Simulation summary

orthorhombic La₂CrN₄(1 0 1) (#62), outermost layer 2 N, subsurface La, from the bulk band edges / r²SCAN / VBM depth below vacuum: 4.04 eV
wurtzite-stannite Cu2CdGeS4 (Pmn21), Sb on Ge's site / r2SCAN with HSE06 band edges / donor level (+/0) above E_v: 0.90 eV / donor level (+/0) below E_c: 0.77 eV / acceptor level (0/−) above E_v: 1.40 eV / acceptor level (0/−) below E_c: 0.27 eV
Sr3Al2P4 (C2/c), P vacancy, site 8f at 0.16 0.08 0.58 / DD-RSH-CAM / triple donor level (3+/2+) above E_v: 0.40 eV / triple donor level (3+/2+) below E_c: 1.78 eV / double donor level (2+/+) above E_v: 0.57 eV / double donor level (2+/+) below E_c: 1.61 eV / donor level (+/0) above E_v: 1.60 eV / donor level (+/0) below E_c: 0.57 eV
tetragonal Al₂Sn(BO₃)₂F₂ (#141), Al-site Mg (Mg_Al), at the defect's most favorable μ limit / r2SCAN with HSE06 band edges (remark: further charges may be stable) / ΔH_f (E_F = E_VBM + E_g/2): 0.76 eV